First-principles data

1. (100)-oriented ZrCuSiAs surface (#129), 5.5 Å film: RPBE (remark: doubtful: it includes the strain energy of another functional's geometry) specific surface energy 1.47 J/m²
2. Zr₄ZnGeC₂ (#187): GGA-PBEsol electronic DOS in a window of about ±0.4 eV centered on the Fermi energy 0.502 states/eV per atom
3. (112̄0)-oriented AlCo surface (#187), 5.4 Å film: GGA-PBEsol total magnetic moment per atom 0.33 μB/atom
4. MgZnSe₂ (#166), In replacing Zn (InZn), 1 in 7: GGA-PBE calculated widest gap in the density of states around E_F 0.212 eV, calculated gap between the highest occupied and lowest unoccupied levels 0.000 eV
5. TaWMoP₃ (#38), neutral P monovacancy (VP) (next to 2 Mo and 4 Ta), 30-atom cell: GGA-PBEsol electronic DOS in a window of about ±0.4 eV centered on the Fermi energy 0.453 states/eV per atom
6. LiCu₃Al₄O₈ (#5), Ge replacing Al (GeAl) (site 1 of 3), 1 in 8: r²SCAN calculated widest gap in the density of states around E_F 1.008 eV, calculated gap between the highest occupied and lowest unoccupied levels 0.000 eV
7. HfSSe (#156), sheet, 2 layers: DFT-LDA calculated E_g 0.61 eV
8. InAl₂N₃ (#8), neutral N monovacancy (VN) (site 3 of 6), 36-atom cell, from the pure elements: WC (remark: doubtful: it includes the strain energy of another functional's geometry) E_f 4.42 eV
9. TiRuNiAl (P4mm), (110) surface, 4.3 Å film: GGA-PBE electronic DOS in a window of about ±0.2 eV centered on the Fermi energy 0.762 states/eV per atom
10. InGaP₂ (#156): GGA-PBEsol volume per atom 22.7 Å³/atom
11. Co4Sb3AsS4 (R3): PET-OMat-S+D3(BJ) (machine-learned potential) volume per atom 15.5 Å³/atom
12. InGa₅P₃Sb₂As (#6): PW91 (remark: doubtful: the gap is so narrow that the bands may be crossed or inverted) calculated E_g 0.07 eV